Simulation summary

With r²SCAN+rVV10, we obtain for an unsupported (001) nanosheet comprising 6 cationic layers of t-HfO2 (P42/nmc) (HCl adsorbed on both surfaces at 1 per 25 Å² each, indexed to lattice parameters 3.6, 3.6 and 5.2 Å) (remark: not checked against measurements; the film left that phase as it relaxed, and what it became depends on the search; sensitive to the arrangement of H) a CN_eff (cation layer 1 from the higher-E_vac side) of 6.0, a CN_eff (cation layer 2 from the higher-E_vac side) of 6.5, a CN_eff (cation layer 3 from the higher-E_vac side) of 6.6, a CN_eff (cation layer 4 from the higher-E_vac side) of 6.6, a CN_eff (cation layer 5 from the higher-E_vac side) of 6.6 and a CN_eff (cation layer 6 from the higher-E_vac side) of 5.4.
Calculations on Ge migration by the interstitial mechanism in beta-Si3N4 (space group P63/m) (path: the lowest for long-range travel along one line, charge 0) with HSE06 (remark: not checked against measurements) yield a lowest eigenvalue of the saddle-point elastic dipole tensor relative to the orientation-averaged ground state (positive for lattice expansion) of -1.7 eV, a middle principal value of the elastic dipole difference between the transition state and the orientational average of the ground state, positive for expansion of 0.1 eV and a largest principal value of the saddle-point elastic dipole tensor relative to the orientationally averaged ground-state dipole tensor (positive for lattice expansion) of 0.1 eV.